Task: estimate the LDA result for cubic BiRbO3 (Pm-3m).
Answer: N(E) within ~0.2 eV of E_F 0.419 states/eV per atom, Hill shear modulus 74.17 GPa, Hill Young's modulus E_H 176.0 GPa, c11 237.4 GPa, c12 21.66 GPa and c44 57.49 GPa

Task: estimate the MS2 result for trigonal Pt6GeSi2 (P31m) (at 6 gigapascals).
Answer: N(E) within ~0.2 eV of E_F 0.173 states/eV per atom

Task: estimate the PBE result for AuCu3-type Bi3La.
Answer: N(E) within ~0.2 eV of E_F 0.585 states/eV per atom, Hill shear modulus 10.37 GPa, Hill Young's modulus E_H 29.17 GPa, c11 55.39 GPa, c12 50.35 GPa and c44 23.82 GPa

Task: estimate the LDA result for cubic BiHgEu2 (Fm-3m) (remark: doubtful).
Answer: N(E) within ~0.2 eV of E_F 0.667 states/eV per atom and spin polarization around the Fermi energy 37.94 %

Task: estimate the r2SCAN result for Ga2Al2N3As (Cm).
Answer: N(E) within ~0.2 eV of E_F 0.026 states/eV per atom

Q: What does revPBE give for tetragonal NaAgO (P4/mmm) (at 2.5 gigapascals) (remark: doubtful)?
A: The N(E) within ~0.2 eV of E_F is 0.053 states/eV per atom.

Q: What does PBE+D3(BJ) give for hexagonal VWS2Se2 (P-6m2) (uniaxial strain ε = +1% along [1-100])?
A: The N(E) within ~0.2 eV of E_F is 0.422 states/eV per atom, the spin polarization around the Fermi energy is -45.40 %, the largest local spin magnetic moment μ_spin is 0.671 Bohr magnetons, the energy difference ΔE with respect to the unstrained lattice is 1.021 meV/atom and the tension-positive uniaxial stress is 1.818 GPa.

Q: What does r2SCAN give for trigonal MoHfN2 (P3m1)?
A: The N(E) within ~0.2 eV of E_F is 0.478 states/eV per atom.

Q: What does PBE give for Co2PtGe (Fm-3m)?
A: The N(E) within ~0.2 eV of E_F is 1.141 states/eV per atom, the ⟨v_F⟩ is 2.537 10⁵ m/s, the spin polarization around the Fermi energy is -59.21 % and the largest local spin magnetic moment μ_spin is 1.362 Bohr magnetons.

Q: What does r2SCAN give for orthorhombic NbAsF (Cmmm)?
A: The N(E) within ~0.2 eV of E_F is 0.539 states/eV per atom.

Q: What does PW91 give for orthorhombic NiPtFe2 (Pmmm)?
A: The N(E) within ~0.2 eV of E_F is 0.607 states/eV per atom, the ⟨v_F⟩ is 4.217 10⁵ m/s, the spin polarization around the Fermi energy is -40.24 % and the largest local spin magnetic moment μ_spin is 2.712 Bohr magnetons.

Task: estimate the PBE result for monoclinic CrHf3N4 (C2/m) (with the lattice vectors of Ti3CrN4).
Answer: N(E) within ~0.2 eV of E_F 0.240 states/eV per atom, spin polarization around the Fermi energy -50.99 % and largest local spin magnetic moment μ_spin 0.962 Bohr magnetons